Computed values

## Co1 Cs2 H6 Na1 (space group P-3m1)
DFT (r2SCAN) results
Pugh's ratio B/G: 1.60
longitudinal wave velocity: 2.71 km s⁻¹
transverse sound velocity: 1.58 km s⁻¹
Debye sound velocity v_D: 1.75 km s⁻¹
Debye characteristic temperature: 199 K
κ_L,min: 0.48 W m-1 K-1

## FeCo2Zn (space group P4/mmm)
DFT (r2SCAN) results
ΔE_f: -0.1 eV/atom

## Hf1 Mg2 Zn9 (space group R-3m)
DFT (r2SCAN) results
partial DOS of Hf 5d states at E_F per eV and Hf atom: 1.75
partial DOS of Zn 3d states at E_F per eV and Zn atom: 0.010

## C9H13Cl2N3O (space group P-1)
r²SCAN+rVV10 results
nearest-neighbour bond length d(H–O): 0.98 Å
nearest-neighbour bond length d(H–N): 1.04 Å
nearest-neighbour bond length d(C–H): 1.08 Å
nearest-neighbour bond length d(C–N): 1.33 Å
nearest-neighbour C–C distance: 1.37 Å
nearest-neighbour bond length d(H–Cl): 2.05 Å

## C₈H₁₀K₄O₁₃ (space group C2)
r²SCAN+rVV10 results
elastic constant C11: 61.3 GPa
elastic constant C12: 18.4 GPa
elastic constant C13: 17.7 GPa
elastic constant C22: 48.6 GPa
elastic constant C23: 22.2 GPa
elastic constant C33: 39.5 GPa

## Ba4 Ge1 P4 (space group P4₂/nmc)
r²SCAN+rVV10 results
average Bader volume per Ba atom: 29.2 Å^3
average Bader volume per Ge atom: 15.4 Å^3
average Bader volume per P atom: 37.2 Å^3

## Cu1 Ga1 Ge13 Si17 (space group Pm)
DFT (r2SCAN) results
zz component of the Cu electric-field-gradient tensor in its principal axis system: 7.42 ×10²¹ V/m²
η_Q(Cu): 0.60
magnitude of the Cu quadrupole coupling constant: 39.5 MHz
highest NQR transition frequency for Cu: 20.9 MHz
zz component of the Ga electric-field-gradient tensor in its principal axis system: 9.56 ×10²¹ V/m²
η_Q(Ga): 0.86

## Ag1 Br1 H3 N1 (space group P2₁/m)
r²SCAN+rVV10 results
average Bader volume per Ag atom: 21.1 Å^3
average Bader volume per N atom: 15.1 Å^3
average Bader volume per H atom: 3.6 Å^3
average Bader volume per Br atom: 33.2 Å^3

## Cu6 Ge1 Zn1 (space group P-6m2)
DFT (r2SCAN) results
4p orbital population per Ge atom (occupied states): 3.5
occupied Ge 4p band center relative to the Fermi level: -4.46 eV

## Ce2 Cl2 O17 Te7 (space group P2/c)
DFT (r2SCAN) results
hole mass along the b-axis: 1.0 m₀
hole effective mass along a: 4.0 m₀
m_h* (⊥ ab plane): 23 m₀

## Mn1 Rh1 S4 (space group P2₁/c)
DFT (r2SCAN) results
reflection dip wavelength λ_dip: 490 nm
reflectivity at the dip: 41 %

## Nb5V3S20 (space group Cm)
r²SCAN+rVV10 results
Pugh's ratio B/G: 1.33
longitudinal wave velocity: 4.51 km s⁻¹
transverse sound velocity: 2.76 km s⁻¹
Debye sound velocity v_D: 3.05 km s⁻¹
Debye characteristic temperature: 339 K
κ_L,min: 0.78 W m-1 K-1

## Al1 La1 Pt1 (space group P-62m)
DFT (r2SCAN) results
nearest-neighbour bond length d(Pt–Al): 2.67 Å
nearest-neighbour bond length d(La–Pt): 3.04 Å

## As2 Ba2 O7 (space group P-1)
DFT (r2SCAN) results
electron effective mass: 0.52 m₀

## H2 K1 S4 (space group P1)
r²SCAN+rVV10 results
ΔE(VB1–VB2): 0.09 eV

## S1 Tl1 Zr3 (space group Cmcm)
DFT (r2SCAN) results
average imaginary part of the interband relative permittivity (800–2500 nm): 31

## Br3 Ni1 (space group R-3)
r²SCAN+U+rVV10 results
ΔE_f: -0.3 eV/atom

## Ga16 Ir7 Zr6 (space group Fm-3m)
DFT (r2SCAN) results
ΔE_f: -0.7 eV/atom

## Ag2 Cl9 Cs3 Ni1 (space group P-3m1)
r²SCAN+U+rVV10 results
average partial charge on cesium by Bader partitioning: 0.87 e
average partial charge on silver by Bader partitioning: 0.83 e
average partial charge on nickel by Bader partitioning: 1.17 e
average partial charge on chlorine by Bader partitioning: -0.60 e

## Ag2(SO4)F (space group C2)
r²SCAN+rVV10 results
elastic constant C11: 124 GPa
elastic constant C12: 46.5 GPa
elastic constant C13: 64.5 GPa
elastic constant C22: 105 GPa
elastic constant C23: 54.9 GPa
elastic constant C33: 86.6 GPa

## Ga1 Ni4 Ti1 (space group C2/m)
DFT (r2SCAN) results
shear modulus G: 68.6 GPa
Young's modulus: 184 GPa
Poisson's coefficient ν: 0.34
density: 8.34 g/cc
bulk modulus (K): 194 GPa
A_U: 1.5

## RbYSnS3 (space group Pnma)
r²SCAN+rVV10 results
computed direct gap E_g,dir with spin-orbit coupling included: 1.45 eV

## Ga3 Rh1 Sr1 (space group P6₃/mmc)
DFT (r2SCAN) results
zz component of the Sr electric-field-gradient tensor in its principal axis system: 1.03 ×10²¹ V/m²
η_Q(Sr): 0.00
magnitude of the Sr quadrupole coupling constant: 7.58 MHz
highest NQR transition frequency for Sr: 1.26 MHz
zz component of the Rh electric-field-gradient tensor in its principal axis system: -2.49 ×10²¹ V/m²
η_Q(Rh): 0.00

## B2 Br15 Y10 (space group P-1)
r²SCAN+rVV10 results
plasma frequency: 1.09 eV
r.m.s. Fermi speed: 1.97 ×10⁵ m/s
resistivity–mean free path product (ρλ): 85.5 ×10⁻¹⁶ Ω m²
ω_p,min: 0.65 eV
ω_p,max: 1.46 eV
resistivity–mean free path product along the best axis: 51.0 ×10⁻¹⁶ Ω m²